Simulation summary

| formula | symmetry | system | method | remark | result |
|---|---|---|---|---|---|
| Y$_2$Sc$_4$AsS$_5$ | No. 1 | - | GGA-PBEsol | - | formation energy from the elements -1.95 eV/atom |
| Mg$_4$BC | No. 156 | - | GGA-PBEsol | - | formation energy from the elements 0.07 eV/atom |
| Ni$_8$In$_2$Bi | No. 123 | Au on the Ni site (site 2 of 3), 1 in 32 | r²SCAN | - | near-Fermi-level density of states (DOS, window half-width ≈ 0.4 eV) 0.864 states/eV per atom |
| ordered YTe$_{0.5}$S$_{0.5}$(11-20) surface | No. 160 | 4.0 Å film | WC | - | workfunction 3.44 eV |
| BaSi$_2$ | No. 212 | Ni on the Si site, 1 in 16 | r²SCAN | - | substitution energy -0.05 eV |
| NbMo3S7Se | Pm | Bi substituting for Mo (next to 6 S), 1 in 6 | HSE06+D3(BJ) | - | near-Fermi-level density of states (DOS, window half-width ≈ 0.4 eV) 0.125 states/eV per atom |
| Y2MnSe4 | I41/amd | Fe substituting for Mn, 1 in 4 | r²SCAN+rVV10 | doubtful: the cell isn't fully relaxed | total magnetization of the cell 19 μ_B; max. atomic spin moment m$_s$ 4.482 μ_B |
| CmCdO2 | P4/mmm | - | r²SCAN | - | volume 15.2 Å³ per atom |
| Fr$_2$ScInCl$_6$(110) surface | No. 225 | 7.7 Å film | GGA-PBEsol | - | surface energy 0.10 J/m2 |
| In2Ga2AlAs5 | I-4m2 | (100) surface, 6.2 Å film | r²SCAN | - | surface energy 0.72 J/m2 |
| CdHg$_3$Zn$_6$S$_{10}$ | No. 6 | - | GGA-PBEsol | - | formation energy from the elements -0.57 eV/atom |
| Mg5STe4 | I-4m2 | (100) surface, 6.7 Å film | HSE06 | doubtful: the cells may differ in a second way, such as a distortion that only some of them made, so their differences needn't come from the stated change | ionization potential (IP) 6.01 eV |